1. polar o-ZrO2 with 6.25% of the cations replaced by Gd and 1.56% of the O sites left vacant as compensation, (001) epitaxial film, -3% biaxial strain, alloy modeled by one Zr30Gd2O63 SQS, polarization reversal of 32 formula units along the lowest path found without constraints: r²SCAN (remark: not checked against measurements; the path passes a structure below both polar states) activation barrier for ferroelectric switching 21.9 meV per formula unit
2. polar o-Hf0.5Zr0.5O2 with 3.12% of the cations replaced by Mn and 1.56% of the O sites left vacant as compensation, zero pressure, single Zr16Hf15MnO63 SQS realization, uniform (no nucleation or domain walls) switching via Pbcm with through-plane O displacement past the cations: HSE06 on r2SCAN+rVV10 geometries (remark: not checked against measurements) activation barrier for ferroelectric switching 174.3 meV per formula unit